Computed values

gaseous SiCl(OMe)3 (name: chlorotrimethoxysilane) was studied in ωB97M-V//ωB97X-D3(BJ) (remark: the ion is at best metastable), where its RMS radius of the excess-electron orbital in the relaxed anion equals 1.9 Å.
Within ωB97M-V//ωB97X-D3(BJ), gaseous Te(SiMe3)2 (name: bis(trimethylsilyl)tellurium) (remark: the ion is at best metastable) is found to have an RMS radius of the excess-electron orbital in the relaxed anion of 2.5 Å.
gaseous SiMe2(OMe) (name: methoxodimethylsilicon) was studied in ωB97M-V//ωB97X-D3(BJ), where its RMS radius of the excess-electron orbital in the relaxed anion equals 1.9 Å.
gaseous HfF4(NCMe) (name: (acetonitrile)tetrafluorohafnium) was studied in ωB97M-V//ωB97X-D3(BJ), where its RMS radius of the excess-electron orbital in the relaxed anion equals 1.8 Å.